formula & symmetry & system & functional & remark & result \\
\hline
Ru$_{2}$Al$_{3}$ & I4/mmm & Mg diffusing by the vacancy mechanism, substituting for Ru, as a complex with a vacant Ru site & optB86b-vdW on r²SCAN geometries & not checked against measurements & solute–vacancy binding enthalpy at 0 K (positive when the pair is bound) 0.35 eV \\
V_O+H complex in a-InWO with In:W = 5:1 & - & mean over 3 sites with 2 In around the site, Fermi level at the conduction band minimum, against ½O2 and ½H2 & HSE & a learned potential made the glass; not checked against measurements; single trapped electrons weren't searched, and may be lower in hybrids; some of its traps are shallow in r2SCAN, and may ionise in a larger cell & defect formation energy, q = -1 4.30 eV \\
non-crystalline In-Ga oxide of metal composition In:Ga = 2:1 & - & O atom (neighbours In at 2.09 Å (which has 5 O), In at 2.11 Å (6 O), In at 2.28 Å (6 O), In at 2.46 Å (6 O)), quenched structure 6, no defects, broadening of 1 eV, energy axis shifted so the ZnO peak matches experiment & r²SCAN with half a core hole & such values missed their lab check; a learned potential made the glass & O K-edge absorption onset at a cross section of 0.25 Mb 531.37 eV; E$_{centroid}$ (O K-edge XAS, 528–548 eV) 538.57 eV; position of the 1st of 4 absorption peaks at the O K edge 533.2 eV; O K-edge absorption peak energy (2nd of 4 peaks) 538.2 eV; hν at O K-edge XAS peak 3 of 4 540.3 eV; photon energy of the 4th of 4 absorption maxima at the oxygen K edge 546.0 eV \\
second intermediate in the aqueous cleavage of the Si-N bond of Si(NHSiH3)(NH2)2-NH2 (a cluster model of silicon nitride) by two HF & - & 3 further explicit waters, etchant at 1 mol/L, its parts already together, associative path; at this point: adduct & ωB97M-V/SMD//B3LYP-D4 & - & Wiberg bond index of the Si–N bond to the leaving group 0.73; intrinsic atomic orbital partial charge on the central silicon atom 1.77 e; leaving-nitrogen IAO charge -1.00 e; new-bond Si–F Wiberg index 0.47 \\